Calculated properties

Calculations on Mo5Al2 in R-3m with GGA-PBEsol yield a reflectance at 589 nm of 56.41 %, a refractive index at 589 nm of 4.073, an extinction coefficient at 589 nm of 3.412, a refractive index at 193 nm of 1.156 and an extinction coefficient at 193 nm of 2.407.